We ran PET-MAD-S 1.6 (machine-learned potential) on V_Au^{0} in Au1 Pd1 Pt4 (P4/mmm) (24-atom supercell, referenced to the pure elements) and found that its energy of formation is 0.82 eV.